Computed values

With r²SCAN+SOC, we obtain for trigonal Mg₃Pd₄Zn₂ (space group P3̄m1, trigonal) a mean atomic volume of 15 Å3/atom.
Calculations on monoclinic Al₄NP₃ (space group Cm, monoclinic) with PET-OMat-S (machine-learned potential) yield a mean atomic volume of 18 Å3/atom.